First-principles data

Calculations on SiC (space group P6$_{3}$mc, hexagonal) (4H phase, isotropic tensile stress) with HSE06 on r²SCAN geometries (remark: on a coarse k-mesh that may miss the band edges) yield a band gap at the r2SCAN maximum stress of 2.13 eV.
With r²SCAN+rVV10, we obtain for the ligand transfer F* + AlH(CH3)2 → H* + AlF(CH3)2, which hands H to a top Zr atom (originally bonded to 6 F) on (100) face of β-ZrF$_{4}$ (lateral cell area of 1.54 nm²) a r(H-Zr) at the TS, bond formed of 1.89 Å, a r(Al-F) at the TS, bond formed of 1.77 Å, an interatomic Al-H distance in the activated complex (bond cleaved by the reaction) of 2.46 Å, an interatomic F-Zr distance in the activated complex (bond cleaved by the reaction) of 2.15 Å and a lower bound on ν‡, the imaginary frequency at the saddle point of 149 cm^-1.
With HSE06+D3(BJ)//r²SCAN+rVV10, we obtain for a single Ti atom adsorbed on bare Si(100) in the p(2×2) asymmetric-dimer reconstruction (unreacted adsorbed state) (remark: the same calculation in r2SCAN+rVV10 missed its lab check; the program warned about an electronic state) an E$_{b}$ = E$_{slab}$ + E$_{atom}$ − E$_{slab}$+atom of 4.53 eV.
Calculations on the gas-phase reaction PdCp(allyl) + NH3 → PdCp(NH2) + propene with PBE0-D3(BJ) (remark: not checked against measurements; the saddle lies below the separated products; the barrier from the reactants' complex may be much higher) yield an enthalpy of activation, ΔH‡, at T = 298 K for a single step, with separated reactants as the zero of enthalpy of 87.4 kJ/mol and an activation entropy ΔS‡ at 298 K and 1 bar, elementary step, referenced to the isolated reactants of -150 J/(mol K).
Calculations on gaseous PMe (name: methylphosphorus) with binary-encounter-Bethe (BEB) theory on Hartree-Fock orbitals with an ωB97M-V threshold (remark: not checked against measurements) yield a σ$_{ion}$ (total, electron impact, 70 eV) of 6.93 Å², a σ$_{ion}$ (total, electron impact, 100 eV) of 6.48 Å², a σ$_{ion}$ (total, electron impact, 200 eV) of 4.85 Å², a σ$_{ion}$ (total, electron impact, 500 eV) of 2.72 Å² and a σ$_{ion}$ (total, electron impact, 1000 eV) of 1.62 Å².
With PBE0-D3(BJ)/SMD//B3LYP-D4 with no outer waters, we obtain for the solution-phase equilibrium C$_{4}$H$_{4}$O$_{6}$²⁻ + [Mn(H$_{2}$O)$_{6}$]²⁺ ⇌ [Mn(C$_{4}$H$_{4}$O$_{6}$)(H$_{2}$O)$_{3}$]⁰ + 3 H$_{2}$O (solvent: water) (ligand, in any protonation state: L-tartrate) (remark: the same calculation in ωB97M-V/SMD missed its lab check; the method's mean absolute error on like measurements is 8.8 log units) a log10 of the stability constant at 25 °C of 9.9.
Calculations on the reaction O-H* + MoO2Cl2 → O-MoO2Cl* + HCl at a full inhibitor layer of benzotriazole (bound by benzotriazole + OH* → C6H4N3* + H2O; 3.6 per nm²), less one molecule per cell, on amorphous Al2O3 with 7.2 OH per nm² (1.11 nm² cell, gas at 10 Pa) with transition-state theory on rev-vdW-DF2//r²SCAN+rVV10 (remark: not checked against measurements; one patch of a glass that a learned potential made; the slab has a lower form; with estimated vibrations) yield an Arrhenius activation energy at 400 °C, relative to the adsorbed state of 1.01 eV, a common logarithm of the forward reaction rate coefficient (per second, from the adsorbed state) at 400 °C of 5.7, a log10 of the backward rate constant (s⁻¹) at 400 °C of 11.3 and a base-10 logarithm of the reactive sticking coefficient, 400 °C of -4.2.
With ωB97M-V/SMD//B3LYP-D4, we obtain for the attack of aqueous HF on Si(SiH$_{3}$)$_{2}$(OH)–H (molecular model of Si) with Si–H bond rupture (3 additional explicit water molecules, 1 M etchant, associative mechanism) (remark: this method missed its lab check; the change with temperature is unreliable) an effective activation Gibbs energy at 80 °C (maximum rise above the lowest preceding minimum, reactants included) of 74.9 kJ/mol and a log10 of the Eyring rate constant per bond (s⁻¹) at 80 °C and 1 M etchant of 1.8.
With PBEsol ΔSCF on r²SCAN+rVV10 geometries, we obtain for a C atom (bonded to O, and to Al of the surface) of intact adsorbed CO on clean (111) surface of aluminum (at a coverage of 0.91/nm²) (remark: not checked against measurements) a C 1s binding energy plus the adsorbate-free surface's work function minus the 1s binding energy of C bonded to O in gaseous CO of -6.45 eV.
Calculations on dissociative electron attachment to gas-phase AsOF$_{2}$ yielding AsF$_{2}$⁻ + O with B2GP-PLYP-D3(BJ)//ωB97X-D3(BJ) (remark: not checked against measurements) yield a minimum energy thermochemically required for the reaction at 0 K of 2.10 eV.
Calculations on gaseous CrOBr2 (name: dibromooxochromium) with ωB97M-V without VV10//ωB97X-D3(BJ) (remark: not checked against measurements) yield an α$_{iso}$ (static, electronic) of 11.9 Å³.
With HSE06, we obtain for near-interfacial V_O in Si$_{0.75}$Ge$_{0.25}$(001)/SiO$_{2}$/HfO$_{2}$ (Si$_{0.75}$Ge$_{0.25}$ pseudomorphic to Si) (0.1 Å into the amorphous SiO2 from interface 1, the upper (001) face of Si0.75Ge0.25 against SiO2, at a site bonded to 2 Si, Fermi level at the VBM of Si0.75Ge0.25, against O2 molecules) (remark: one site in one model; not checked against measurements) a formation energy for a defect charge of 0 of 4.50 eV, a formation energy for a defect charge of -1 of 7.33 eV and a formation energy for a defect charge of -2 of 8.54 eV.
Calculations on the reaction CH3C(C)C(CH2)O* + O* → CH3C(C)C(CH)O* + OH* on Ru(0001) with harmonic transition-state theory on rev-vdW-DF2 (remark: this method missed its lab check on barriers) yield a common logarithm of the rate constant of the forward reaction in s⁻¹ per site, at 200 °C and unit coverages of -5.4, a common logarithm of the rate constant of the forward reaction in s⁻¹ per site, at 300 °C and unit coverages of -2.1, a common logarithm of the rate constant of the forward reaction in s⁻¹ per site, at 400 °C and unit coverages of 0.1 and a common logarithm of the rate constant of the back reaction in s⁻¹ per site, at 300 °C and unit coverages of 2.9.
With HSE06, we obtain for the $\mathrm{Y_{Si}}$ defect in β-Si$_{3}$N$_{4}$ (charge 0, spin 1/2, about Cs symmetry, nucleus: N with 3 Si at 1.71 to 1.74 Å, 2.71 Å from the atom with the most spin, mean of 2 alike) a smallest-magnitude principal value of the ¹⁴N hyperfine tensor of -0.89 MHz, a ¹⁴N principal hyperfine coupling constant (middle by magnitude) of -0.91 MHz, a largest-magnitude principal value of the ¹⁴N hyperfine tensor of 4.41 MHz and a core spin-polarisation contribution to the ¹⁴N Fermi contact term of -1.58 MHz.
With ωB97M(2)//PBE0-D3(BJ), we obtain for the gas-phase reaction AlEt3 + H2O → AlEt2(OH) + C2H6 (remark: not checked against measurements; the reactants first form a complex; the barrier from the reactants' complex may be much higher) an enthalpy of activation, ΔH‡, at T = 298 K for a single step, with separated reactants as the zero of enthalpy of -11.7 kJ/mol.
With LAK ΔSCF on r²SCAN geometries, we obtain for an In atom (with a share of the trapped electrons; neighbours O at 2.23, 2.36 and 2.37 Å; nearest metal Ga at 3.01 Å; 3.85 Å from the defect) at interstitial H (charge -1; as a hydroxyl; nearest metals Ga at 2.4 Å, Ga at 2.5 Å, Ga at 2.5 Å, Ga at 2.7 Å and In at 3.3 Å) in amorphous 1:3:2 indium-gallium-zinc oxide (remark: not checked against measurements; a learned potential made the glass; it may ionize in a larger cell; metals trap two of the electrons, and in HSE06 such forms are almost never as stable as charge +1; without the cell's charged background, about 0.2 eV higher per unit of positive charge) an In 3d core-level binding energy shift relative to the In average in the defect-free film of -0.76 eV.